InGaZnO4 in a low-density amorphous state at 5.53 g/cm³, Zn atom (bonded to 4 O; 2.96 Å from the defect) at an O vacancy holding one H (charge +1; as H on metal; the missing O was bonded to 1 In and 2 Ga; nearest metals Ga at 1.7 Å, In at 2.2 Å, Ga at 2.5 Å, Zn at 3.0 Å and Ga at 3.5 Å) by LAK on r2SCAN geometries (remark: such values missed their lab check; a learned potential made the glass) → quadrupole coupling C_Q of ⁶⁷Zn -14.6 MHz
alpha-quartz SiO2 [P3221], Ga on Si's site next to N on O's site, charge +1, spin 1/2, about C1 symmetry, nucleus: O with 2 Si at 1.59 to 1.63 Å, 2.72 Å from the atom with the most spin by HSE06 → isotropic ¹⁷O hyperfine coupling a -6.03 MHz, axial ¹⁷O hyperfine coupling b (A∥ = a + 2b) -4.15 MHz, quadrupole coupling eQVzz/h of ¹⁷O -5.35 MHz, field-gradient asymmetry η 0.14, net spin on the atom (in its Voronoi cell) 0.021 electrons, net s spin on the atom (in its PAW sphere) 0.001 electrons